Calculated properties

When a ferroelectric o-phase (Pca21) Hf0.5Zr0.5O2 (111) layer between two grounded Ru (0001) contacts (6 cation planes thick, ordered alloy, hcp Ru strained to fit the film, abrupt single-domain model, polarization counted from cubic fluorite, with Ta in place of all the outermost cations and 1/2 O added for each outermost cation at its top interface, polarized toward the top interface) is calculated with PBEsol on r2SCAN+rVV10 geometries (remark: not checked against measurements; the film became distorted at an interface), the shift of the top interface's electron barrier from the stoichiometric interface's is -0.64 eV.

We ran TASK on r2SCAN+rVV10 geometries on a shorted capacitor of polar (Pca21) Hf0.5Zr0.5O2 (001) between Mo(110) electrodes (8 cation planes thick, ordered alloy, bcc Mo strained to fit the film, single domain, polarization counted from cubic fluorite, with Si in place of all the outermost cations at its top interface, polarized away from the top interface) (remark: not checked against measurements) and found that its shift of the top interface's electron barrier from the stoichiometric interface's is -0.17 eV.